## ordered Zn0.5Cd0.5Al1.5Ga0.5O4 in P-1
r2SCAN+D3(BJ) results
alloy formation enthalpy from the C2/m parent compounds ZnCdGa4O8 and ZnCdAl4O8: 8.119 meV per atom